compound	functional	base-10 logarithm of the contact resistivity in Ω·cm²
in-film In-on-Si substitution with 3 Ti and 3 Si neighbours at the a-Ti₀.₅₀Si₀.₅₀-on-Si contact (site 1, wide sample 5)	a tunnelling model on r2SCAN (VASP, unrelaxed, spin orbit: False)	-8.94